formula & case & method & remark & result \\
\hline
amorphous indium gallium oxide with an atomic In:Ga ratio of 1:2 & Ga atom (bonded to 5 O; 3.54 Å from the defect) at an O vacancy (charge 0; the missing O was bonded to 3 Ga; nearest metals Ga at 1.6 Å, Ga at 1.7 Å, Ga at 2.3 Å, Ga at 2.9 Å and Ga at 3.1 Å) & LAK on r²SCAN geometries & such values missed their lab check; a learned potential made the glass & gallium-71 quadrupolar coupling C_Q 13.9 MHz \\
the reaction Ru(PhEt)(chd)* → Ru(cyclo[C(CH2CH2)CHCHCHCHCH])(chd)* + H* on Ru(10-15) precovered with 1.2 PhEt per nm² & 1.69 nm² cell, PhEt: ethylbenzene, chd: 1,3-cyclohexadiene & harmonic transition-state theory on rev-vdW-DF2 & this method missed its lab check on clean surfaces' barriers; an adsorbate's ring lies on the surface, and has nearly left its metal; may be too fast, as any rise to the separated fragments isn't counted & log10 k_f(200 °C) in s⁻¹ 3.3; log10 k_f(300 °C) in s⁻¹ 4.8; log10 k_f(400 °C) in s⁻¹ 6.0 \\